Compound & Symmetry & Method & Remark & Energy of mixing from Nb3Si2 and Ta3Si2 in the P4/mbm structure [meV/atom] \\
\hline
Ta5NbSi4 & P4/m & WC & doubtful: it includes the strain energy of another functional's geometry & 7.385 \\
tetragonal Nb1 Si2 Ta2 & P4/mbm & WC & doubtful: it includes the strain energy of another functional's geometry & 15.98 \\
tetragonal Nb2 Si2 Ta1 & P4/mbm & rSCAN & doubtful: it includes the strain energy of another functional's geometry & -16.43 \\